DFT results

We ran r²SCAN on an interstitial fluorine atom in hexagonal HfB2 [P6/mmm] (most stable site, F next to 3 Hf and 8 B) and found that its smallest ħω of the three localized F modes in a rigid host lattice is 39 meV, its F LVM energy (middle of 3 modes, fixed host) is 78 meV and its highest of the three localised-mode energies of fluorine (frozen host) is 78 meV.